Simulation summary

r²SCAN+D3(BJ)-ATM predicts that neutral V_Ag (next to 6 Ag and 6 Cu) in Ag7Cu2 (space group R-3) (supercell of 36 atoms) (remark: doubtful) has a density of states within about 0.4 eV of the Fermi level of 0.245 states/eV per atom.
r²SCAN+rVV10 gives PtGaSi (space group P4/nmm) a density of states within about 0.2 eV of the Fermi level of 0.351 states/eV per atom.
r²SCAN+D3(BJ) gives neutral V_S (1-fold site) in AlPS4 (space group C2/m) (48-atom supercell, elemental reference states) a formation energy of 2.22 eV.
PET-MAD-S 1.6 (machine-learned potential) gives Mg3Au2In (space group P4/mmm) a formation energy of -0.46 eV/atom.
optB88-vdW predicts that Sb_Ge in ordered WGe0.5Si1.5 (space group P2_1/m) (1 in every 4 substituted) has a density of states within about 0.4 eV of the Fermi level of 0.185 states/eV per atom.
r2SCAN meta-GGA gives Sb_Si in Mn5Si3 (space group P6_3/mcm) (16.7% Sb-doped) a spin polarisation near the Fermi level of -24.21 % and a largest spin moment on one atom of 3.522 μB.
r2SCAN meta-GGA predicts that Pd2Au5Hg2 (space group C2/m) has a density of states within about 0.4 eV of the Fermi level of 0.320 states/eV per atom.
r²SCAN+SOC predicts that neutral Bi_Sr (next to 6 Te) in Sr4BiTe3 (space group Pm-3m) (32-atom supercell, elemental reference states) has a formation energy of 4.07 eV.
PBEsol+D3 predicts that neutral Ag_Ga (site 1 of 2) in NaAgGa2S4 (space group I-4) (supercell of 32 atoms) has a net spin moment of the cell of 1.907 μB and a largest spin moment on one atom of 0.258 μB.
HSE06 hybrid DFT predicts that the (11-20) surface of Zr2GaN (space group R3m) (4.8 Å film) has a work function of 3.33 eV.
HSE06 hybrid DFT predicts that NbPd5Zn (space group P4/mmm) has a density of states within about 0.4 eV of the Fermi level of 0.164 states/eV per atom.
mBEEF gives the (11-20) surface of Ga2Al2NP3 (space group R3m) (3.7 Å thick) a computed smallest direct gap of 2.771 eV.